{"formula": "MnNi2Al3", "case": "(110) surface slab, about 8 Å thick, with Zn for the outermost Al", "xc": "HSEsol", "remark": "doubtful", "spin polarization near EF [%]": -22.76}
{"formula": "GdCd3 (0001)", "sg": "P63/mmc", "case": "7.4 Å film", "xc": "r2SCAN", "spin polarization near EF [%]": -25.55, "highest spin moment of any atom [μ_B]": 6.943}
{"formula": "Mo4Ni3", "sg": "Cmmm", "case": "Cr substitutional on Mo (Cr_Mo) (15-fold site), 1 in 16", "xc": "r2SCAN+rVV10", "spin polarization near EF [%]": -0.06, "total spin moment per cell [μ_B]": 8.848, "highest spin moment of any atom [μ_B]": 3.009}
{"formula": "Co5Cu2 (1 0 0)", "sg": "Immm", "case": "6.2 Å film", "xc": "r2SCAN", "remark": "doubtful", "spin polarization near EF [%]": -63.58}